Ga3PAs2 in Imm2
functional: hybrid DFT (HSE06)
computed smallest direct gap: 1.825 eV

Be2P4SiSn in I-4, no. 82, +1% biaxial strain in the (001) plane
functional: optB86b-vdW
computed smallest direct gap: 1.294 eV